Calculated properties

cadmium pyrophosphate (No. 12), ion: Mn2+; r²SCAN+U, scaled to measurement; r²SCAN+U emission energy Eem of Mn²⁺ 2.10 eV
CuNiSi₂Zr (No. 129); r2SCAN; net magnetization 0.00 Bohr magnetons per atom
AcRuSb₂ (No. 129); r2SCAN; density 8.76 g/cm3; E_hull (compound itself excluded from the hull) 106 meV/atom; crystal binding energy relative to isolated atoms 4.49 eV atom⁻¹; DOS at the Fermi level 0.49 per eV per atom
(100)-oriented I₄LaTl surface (No. 12); r²SCAN+rVV10; semilocal EA 3.93 eV; ionisation energy I at the semilocal level 6.23 eV
4H-SiC, doped with 10^18.5 cm⁻³ Al, grown at 1700 °C with anion share 1; VASP (PBEsol with hybrid band edges); log10 p (cm^-3) 16.24; log10 of the compensating charge concentration in cm⁻³ 14.21; log₁₀ of the solute saturation concentration in cm⁻³ 19.64; supersaturation of the dopant -0.797 eV
Ag₂Ba (No. 191); r2SCAN; enthalpy of formation -0.29 eV atom⁻¹
scandium trihydride (No. 225); r²SCAN+rVV10; enthalpy of formation -0.52 eV atom⁻¹
Ni31Ge6Si6 (P321); r2SCAN; volume 11.0 Å3/atom
(001)-oriented CaCl₁₂Hg₃Pb surface (No. 5); HSE06, with the vacuum from r²SCAN+rVV10; HSE06 ionisation potential (IP) 8.42 eV; electron affinity χ of the lowest-energy surface calculated with HSE06 5.91 eV
(0001)-oriented uranyl fluoride surface (No. 166); r²SCAN+rVV10; ionisation energy I at the semilocal level 9.20 eV; semilocal EA 6.38 eV
Ru/Co₃/Re₂ stack; PBEsol; stored elastic energy (magnetic layer + capping layer) 1.88 J m-2
Cl₃RbSr (No. 221); r2SCAN; density 2.58 g/cm3; E_hull (compound itself excluded from the hull) 69 meV/atom; crystal binding energy relative to isolated atoms 3.84 eV atom⁻¹
WS₂ grown at 1050 °C (anion share 1) with Nb at a doping level of 10^20.7 cm⁻³; VASP (PBEsol with hybrid band edges) (remark: an upper limit); log10 of the compensating charge concentration in cm⁻³ 12
tantala (No. 141); r2SCAN; net magnetization 0.00 Bohr magnetons per atom
Ti8C5 (R-3m); r2SCAN; calculated band gap Eg 0.00 eV
BaLaPt2 (Pmmn); r2SCAN; net magnetization 0.00 Bohr magnetons per atom